DFT results

- monoclinic gallia, Mg_Ga, 1×10²⁰ defects per cm³ on octahedral gallium sites, each of charge -1, ignoring scattering by free electrons and holes: r2SCAN + T-matrix and Boltzmann transport (remark: this method missed its lab check on dopants that give free carriers; the defect's scattering is probably a little low; the longest shear waves are probably too slow) mean phonon-defect scattering rate (1 THz) 0.057 ns⁻¹
- zinc(II) oxide (ZnO), S_O, neutral, defect concentration 1 × 10²⁰ cm⁻³: HSE06 (partly with r2SCAN force constants) + T-matrix and Boltzmann transport (remark: the same calculation in r2SCAN missed its lab check) mean phonon-defect scattering rate (1.5 THz) 0.99 ns⁻¹, mean phonon-defect scattering rate (2 THz) 6.2 ns⁻¹, mean phonon-defect scattering rate (3 THz) 43 ns⁻¹, mean phonon-defect scattering rate (4 THz) 31 ns⁻¹
- m-zirconium oxide, oxygen vacancies, fourfold-coordinated O site, +2 charge state, free-carrier scattering neglected, defect concentration 1×10²⁰ cm⁻³: HSE06 (partly with r2SCAN force constants) + T-matrix and Boltzmann transport (remark: the same calculation in r2SCAN missed its lab check on dopants that give free carriers; the defect's scattering is probably a little low; the host's anharmonic force constants fit less well than usual; a lower structure may have been missed; this charge state may not be the stable one) mean phonon-defect scattering rate (1.5 THz) 2.1 ns⁻¹, mean phonon-defect scattering rate (2 THz) 6.7 ns⁻¹, mean phonon-defect scattering rate (3 THz) 68 ns⁻¹, mean phonon-defect scattering rate (4 THz) 130 ns⁻¹, mean phonon-defect scattering rate (6 THz) 140 ns⁻¹, mean phonon-defect scattering rate (8 THz) 150 ns⁻¹
- aluminum nitride (AlN), P_Al, neutral, defect concentration 1 × 10²⁰ cm⁻³: r2SCAN + T-matrix and Boltzmann transport (remark: this method missed its lab check) mean phonon-defect scattering rate (2 THz) 2.5 ns⁻¹, mean phonon-defect scattering rate (3 THz) 25 ns⁻¹, mean phonon-defect scattering rate (4 THz) 220 ns⁻¹, mean phonon-defect scattering rate (6 THz) 110 ns⁻¹, mean phonon-defect scattering rate (8 THz) 110 ns⁻¹, mean phonon-defect scattering rate (12 THz) 120 ns⁻¹
- rhombohedral indium gallium zinc oxide (ZnInGaO₄) [No. 160], gallium vacancies, ordered cell, defect charge -3, defect density 1e20 cm⁻³, scattering by free carriers not included: HSE06 (partly with r2SCAN force constants) + T-matrix and Boltzmann transport (remark: the same calculation in r2SCAN missed its lab check on dopants that give free carriers; the defect's scattering is probably a little low; the real, disordered material conducts heat much less well; a lower structure may have been missed; this charge state may not be the stable one) mean phonon-defect scattering rate (0.5 THz) 0.10 ns⁻¹, mean phonon-defect scattering rate (1 THz) 1.5 ns⁻¹, mean phonon-defect scattering rate (1.5 THz) 8.3 ns⁻¹, mean phonon-defect scattering rate (2 THz) 49 ns⁻¹, mean phonon-defect scattering rate (3 THz) 81 ns⁻¹, mean phonon-defect scattering rate (4 THz) 98 ns⁻¹
- 3C-silicon carbide, Fᵢ, N_defect = 1e20 cm^-3, charge state +1, free-carrier scattering omitted: r2SCAN + T-matrix and Boltzmann transport (remark: this method missed its lab check on dopants that give free carriers; the defect's scattering is probably a little low; rough, as an atom is too loosely held to be harmonic) mean phonon-defect scattering rate (2 THz) 0.24 ns⁻¹, mean phonon-defect scattering rate (3 THz) 2.1 ns⁻¹, mean phonon-defect scattering rate (4 THz) 2.5 ns⁻¹, mean phonon-defect scattering rate (6 THz) 86 ns⁻¹, mean phonon-defect scattering rate (8 THz) 55 ns⁻¹, mean phonon-defect scattering rate (12 THz) 54 ns⁻¹
- gallium(III) arsenide (GaAs), Ti_Ga, N_defect = 1e20 cm^-3, charge state +1, free-carrier scattering omitted: PBEsol (partly with r2SCAN force constants) + T-matrix and Boltzmann transport (remark: the same calculation in r2SCAN missed its lab check on dopants that give free carriers; the defect's scattering is probably a little low; from a small supercell, whose images affect the defect strongly) mean phonon-defect scattering rate (0.5 THz) 0.099 ns⁻¹, mean phonon-defect scattering rate (1 THz) 2.3 ns⁻¹, mean phonon-defect scattering rate (1.5 THz) 22 ns⁻¹, mean phonon-defect scattering rate (2 THz) 57 ns⁻¹, mean phonon-defect scattering rate (3 THz) 40 ns⁻¹, mean phonon-defect scattering rate (4 THz) 7.9 ns⁻¹
- beta-silicon nitride [No. 176], B_N, N(2c) site on the C3 axis, q = 0, B off-center after relaxation, n_def = 1×10²⁰ cm⁻³: HSE06 (partly with r2SCAN force constants) + T-matrix and Boltzmann transport (remark: the same calculation in r2SCAN missed its lab check; this method makes the pure crystal's conductivity far too high) mean phonon-defect scattering rate (2 THz) 0.36 ns⁻¹, mean phonon-defect scattering rate (3 THz) 4.8 ns⁻¹, mean phonon-defect scattering rate (4 THz) 4.8 ns⁻¹, mean phonon-defect scattering rate (6 THz) 89 ns⁻¹, mean phonon-defect scattering rate (8 THz) 97 ns⁻¹, mean phonon-defect scattering rate (12 THz) 100 ns⁻¹
- cubic indium sesquioxide, Au_In, In(S₆) site, q = +2, without phonon-carrier scattering, n_def = 1e20 cm⁻³: PBEsol (partly with r2SCAN force constants) + T-matrix and Boltzmann transport (remark: the same calculation in r2SCAN missed its lab check on dopants that give free carriers; the defect's scattering is probably a little low) mean phonon-defect scattering rate (0.5 THz) 0.052 ns⁻¹, mean phonon-defect scattering rate (1 THz) 0.73 ns⁻¹, mean phonon-defect scattering rate (1.5 THz) 3.3 ns⁻¹, mean phonon-defect scattering rate (2 THz) 11 ns⁻¹, mean phonon-defect scattering rate (3 THz) 34 ns⁻¹, mean phonon-defect scattering rate (4 THz) 46 ns⁻¹
- m-hafnium dioxide, B_Hf, charge state -1, off-site B (interstitial–vacancy-like), free-carrier scattering neglected, defect concentration 1×10²⁰ cm⁻³: PBEsol (partly with r2SCAN force constants) + T-matrix and Boltzmann transport (remark: the same calculation in r2SCAN missed its lab check on dopants that give free carriers; the defect's scattering is probably a little low; the host's anharmonic force constants fit less well than usual) mean phonon-defect scattering rate (1.5 THz) 12 ns⁻¹, mean phonon-defect scattering rate (2 THz) 38 ns⁻¹, mean phonon-defect scattering rate (3 THz) 83 ns⁻¹, mean phonon-defect scattering rate (4 THz) 93 ns⁻¹, mean phonon-defect scattering rate (6 THz) 110 ns⁻¹, mean phonon-defect scattering rate (8 THz) 120 ns⁻¹
- zinc-blende InP [F-43m], Si on In's site, charge +1, no free-carrier scattering, 1e20 defects/cm³: r2SCAN + T-matrix and Boltzmann transport (remark: this method missed its lab check on dopants that give free carriers; the defect's scattering is probably a little low) mean phonon-defect scattering rate (0.5 THz) 0.044 ns⁻¹, mean phonon-defect scattering rate (1 THz) 0.94 ns⁻¹, mean phonon-defect scattering rate (1.5 THz) 8.1 ns⁻¹, mean phonon-defect scattering rate (2 THz) 29 ns⁻¹, mean phonon-defect scattering rate (3 THz) 93 ns⁻¹
- magnesia (MgO), Co_Mg, charge state 0, 3 unpaired spins, defect concentration 1e20 cm⁻³: HSE06 (partly with r2SCAN force constants) + T-matrix and Boltzmann transport (remark: the same calculation in r2SCAN missed its lab check; leaves out scattering by the defect's spin or reorientation) mean phonon-defect scattering rate (2 THz) 0.27 ns⁻¹, mean phonon-defect scattering rate (3 THz) 2.0 ns⁻¹, mean phonon-defect scattering rate (4 THz) 12 ns⁻¹, mean phonon-defect scattering rate (6 THz) 130 ns⁻¹, mean phonon-defect scattering rate (8 THz) 47 ns⁻¹, mean phonon-defect scattering rate (12 THz) 43 ns⁻¹
- BN [F-43m], Fe on B's site, charge +1, no free-carrier scattering, 1e20 defects/cm³: HSE06 (partly with r2SCAN force constants) + T-matrix and Boltzmann transport (remark: the same calculation in r2SCAN missed its lab check on dopants that give free carriers; the defect's scattering is probably a little low; from a small supercell, whose images affect the defect strongly) mean phonon-defect scattering rate (3 THz) 0.45 ns⁻¹, mean phonon-defect scattering rate (4 THz) 1.9 ns⁻¹, mean phonon-defect scattering rate (6 THz) 28 ns⁻¹, mean phonon-defect scattering rate (8 THz) 530 ns⁻¹, mean phonon-defect scattering rate (12 THz) 86 ns⁻¹, mean phonon-defect scattering rate (16 THz) 92 ns⁻¹
- zinc blende aluminium phosphide, Cu_Al, N_defect = 1e20 cm^-3, charge state -2, free-carrier scattering omitted: r2SCAN + T-matrix and Boltzmann transport (remark: this method missed its lab check on dopants that give free carriers; the defect's scattering is probably a little low) mean phonon-defect scattering rate (1 THz) 0.11 ns⁻¹, mean phonon-defect scattering rate (1.5 THz) 0.85 ns⁻¹, mean phonon-defect scattering rate (2 THz) 5.5 ns⁻¹, mean phonon-defect scattering rate (3 THz) 200 ns⁻¹, mean phonon-defect scattering rate (4 THz) 84 ns⁻¹, mean phonon-defect scattering rate (6 THz) 94 ns⁻¹
- zinc-blende GeSi [F-43m], interstitial P, ordered model, charge +1, no free-carrier scattering, 1e20 defects/cm³: PBEsol (partly with r2SCAN force constants) + T-matrix and Boltzmann transport (remark: the same calculation in r2SCAN missed its lab check on dopants that give free carriers; from a small supercell, whose images affect the defect strongly; the real, disordered material conducts heat much less well; the force constants are rough) mean phonon-defect scattering rate (0.5 THz) 0.0086 ns⁻¹, mean phonon-defect scattering rate (1 THz) 0.18 ns⁻¹, mean phonon-defect scattering rate (1.5 THz) 2.8 ns⁻¹, mean phonon-defect scattering rate (2 THz) 110 ns⁻¹, mean phonon-defect scattering rate (3 THz) 87 ns⁻¹, mean phonon-defect scattering rate (4 THz) 120 ns⁻¹
- gallium(III) nitride (GaN), Y_Ga, neutral, defect concentration 1 × 10²⁰ cm⁻³: PBEsol (partly with r2SCAN force constants) + T-matrix and Boltzmann transport (remark: the same calculation in r2SCAN missed its lab check; from a small supercell, whose images affect the defect strongly) mean phonon-defect scattering rate (1 THz) 0.20 ns⁻¹, mean phonon-defect scattering rate (1.5 THz) 1.2 ns⁻¹, mean phonon-defect scattering rate (2 THz) 5.1 ns⁻¹, mean phonon-defect scattering rate (3 THz) 99 ns⁻¹, mean phonon-defect scattering rate (4 THz) 71 ns⁻¹, mean phonon-defect scattering rate (6 THz) 24 ns⁻¹
- zinc-blende BP [F-43m], interstitial Si, neutral, 1e20 defects/cm³: HSE06 (partly with r2SCAN force constants) + T-matrix and Boltzmann transport (remark: the same calculation in r2SCAN missed its lab check; from a small supercell, whose images affect the defect strongly) mean phonon-defect scattering rate (1.5 THz) 0.13 ns⁻¹, mean phonon-defect scattering rate (2 THz) 0.45 ns⁻¹, mean phonon-defect scattering rate (3 THz) 3.2 ns⁻¹, mean phonon-defect scattering rate (4 THz) 22 ns⁻¹, mean phonon-defect scattering rate (6 THz) 180 ns⁻¹, mean phonon-defect scattering rate (8 THz) 160 ns⁻¹
- α-aluminium oxide [No. 167], Nb_Al, charge state -1, 3 unpaired electrons, free-carrier scattering neglected, defect concentration 1 × 10²⁰ cm⁻³: HSE06 (partly with r2SCAN force constants) + T-matrix and Boltzmann transport (remark: the same calculation in r2SCAN missed its lab check on dopants that give free carriers; the defect's scattering is probably a little low; leaves out scattering by the defect's spin or reorientation) mean phonon-defect scattering rate (2 THz) 1.4 ns⁻¹, mean phonon-defect scattering rate (3 THz) 9.9 ns⁻¹, mean phonon-defect scattering rate (4 THz) 63 ns⁻¹, mean phonon-defect scattering rate (6 THz) 220 ns⁻¹, mean phonon-defect scattering rate (8 THz) 150 ns⁻¹, mean phonon-defect scattering rate (12 THz) 160 ns⁻¹
- gallium(III) phosphide (GaP), Oᵢ, neutral, defect concentration 1 × 10²⁰ cm⁻³: PBEsol (partly with r2SCAN force constants) + T-matrix and Boltzmann transport (remark: the same calculation in r2SCAN missed its lab check; rough, as an atom is too loosely held to be harmonic) mean phonon-defect scattering rate (0.5 THz) 0.11 ns⁻¹, mean phonon-defect scattering rate (1 THz) 0.29 ns⁻¹, mean phonon-defect scattering rate (1.5 THz) 1.2 ns⁻¹, mean phonon-defect scattering rate (2 THz) 12 ns⁻¹, mean phonon-defect scattering rate (3 THz) 41 ns⁻¹
- aluminum arsenide (AlAs), Hf_Al, N_defect = 1e20 cm^-3, charge state +1, free-carrier scattering omitted: PBEsol (partly with r2SCAN force constants) + T-matrix and Boltzmann transport (remark: the same calculation in r2SCAN missed its lab check on dopants that give free carriers; the defect's scattering is probably a little low) mean phonon-defect scattering rate (0.5 THz) 0.15 ns⁻¹, mean phonon-defect scattering rate (1 THz) 4.5 ns⁻¹, mean phonon-defect scattering rate (1.5 THz) 180 ns⁻¹, mean phonon-defect scattering rate (2 THz) 100 ns⁻¹, mean phonon-defect scattering rate (3 THz) 67 ns⁻¹, mean phonon-defect scattering rate (4 THz) 52 ns⁻¹
- indium(III) arsenide (InAs), Hᵢ, N_defect = 1e20 cm^-3, charge state +1, free-carrier scattering omitted: PBEsol (partly with r2SCAN force constants) + T-matrix and Boltzmann transport (remark: the same calculation in r2SCAN missed its lab check on dopants that give free carriers; the defect's scattering is probably a little low; the host's gap nearly or wholly closes in this functional; rough, as an atom is too loosely held to be harmonic) mean phonon-defect scattering rate (0.5 THz) 0.74 ns⁻¹, mean phonon-defect scattering rate (1 THz) 90 ns⁻¹, mean phonon-defect scattering rate (1.5 THz) 39 ns⁻¹, mean phonon-defect scattering rate (2 THz) 34 ns⁻¹
- wurtzite BeO [P63mc], vacancy on Be's site, charge -2, no free-carrier scattering, 1e20 defects/cm³: r2SCAN + T-matrix and Boltzmann transport (remark: this method missed its lab check on dopants that give free carriers; the defect's scattering is probably a little low; a lower structure may have been missed; this charge state may not be the stable one) mean phonon-defect scattering rate (3 THz) 0.92 ns⁻¹, mean phonon-defect scattering rate (4 THz) 3.1 ns⁻¹, mean phonon-defect scattering rate (6 THz) 19 ns⁻¹, mean phonon-defect scattering rate (8 THz) 85 ns⁻¹, mean phonon-defect scattering rate (12 THz) 120 ns⁻¹, mean phonon-defect scattering rate (16 THz) 140 ns⁻¹
- diamond (carbon), S_C, N_defect = 1e20 cm^-3, charge state +2, free-carrier scattering omitted: PBEsol (partly with r2SCAN force constants) + T-matrix and Boltzmann transport (remark: the same calculation in r2SCAN missed its lab check on dopants that give free carriers; from a small supercell, whose images affect the defect strongly) mean phonon-defect scattering rate (4 THz) 0.16 ns⁻¹, mean phonon-defect scattering rate (6 THz) 0.94 ns⁻¹, mean phonon-defect scattering rate (8 THz) 3.9 ns⁻¹, mean phonon-defect scattering rate (12 THz) 78 ns⁻¹, mean phonon-defect scattering rate (16 THz) 130 ns⁻¹, mean phonon-defect scattering rate (24 THz) 67 ns⁻¹
- rutile GeO2 [P42/mnm], Si on Ge's site, neutral, 1e20 defects/cm³: PBEsol (partly with r2SCAN force constants) + T-matrix and Boltzmann transport (remark: the same calculation in r2SCAN missed its lab check) mean phonon-defect scattering rate (1.5 THz) 0.13 ns⁻¹, mean phonon-defect scattering rate (2 THz) 0.36 ns⁻¹, mean phonon-defect scattering rate (3 THz) 1.6 ns⁻¹, mean phonon-defect scattering rate (4 THz) 6.8 ns⁻¹, mean phonon-defect scattering rate (6 THz) 38 ns⁻¹, mean phonon-defect scattering rate (8 THz) 51 ns⁻¹
- germanium (Ge), Mo_Ge, charge state 0, 2 unpaired spins, defect concentration 1e20 cm⁻³: HSE06 (partly with r2SCAN force constants) + T-matrix and Boltzmann transport (remark: the same calculation in r2SCAN missed its lab check; leaves out scattering by the defect's spin or reorientation; from a small supercell, whose images affect the defect strongly) mean phonon-defect scattering rate (0.5 THz) 0.047 ns⁻¹, mean phonon-defect scattering rate (1 THz) 0.88 ns⁻¹, mean phonon-defect scattering rate (1.5 THz) 7.5 ns⁻¹, mean phonon-defect scattering rate (2 THz) 130 ns⁻¹, mean phonon-defect scattering rate (3 THz) 66 ns⁻¹, mean phonon-defect scattering rate (4 THz) 14 ns⁻¹
- cubic boron arsenide [No. 216], P_As, neutral, defect concentration 1 × 10²⁰ cm⁻³: r2SCAN + T-matrix and Boltzmann transport (remark: this method missed its lab check) mean phonon-defect scattering rate (1.5 THz) 0.075 ns⁻¹, mean phonon-defect scattering rate (2 THz) 0.24 ns⁻¹, mean phonon-defect scattering rate (3 THz) 1.2 ns⁻¹, mean phonon-defect scattering rate (4 THz) 5.0 ns⁻¹, mean phonon-defect scattering rate (6 THz) 34 ns⁻¹, mean phonon-defect scattering rate (8 THz) 52 ns⁻¹